DFT results

Crystal	Space group	Case	Functional	Result
nickel antimonide (Ni<sub>3</sub>Sb<sub>4</sub>)	C2/m	P = 7.5 GPa	r²SCAN	d<sub>max</sub> from Sb to its first coordination shell 2.824 Å; volume change -6.171 %
C<sub>12</sub>H<sub>36</sub>Br<sub>2</sub>P<sub>4</sub>Tc	I-42m	P = 2 GPa	HSE06	net magnetization 0.02 Bohr magnetons per atom
Co-Ni-Ag-Cu compound CoNiAgCu	Pmm2	-	r²SCAN	bulk elastic modulus 154 GPa
Ti-Cr compound Ti<sub>5</sub>Cr<sub>3</sub>	P4/mmm	fixed V<sub>5</sub>Cr<sub>3</sub> cell	r²SCAN	average nearest-neighbor distance 2.454 Å; average Ti-site bond length (first coordination sphere) 2.693 Å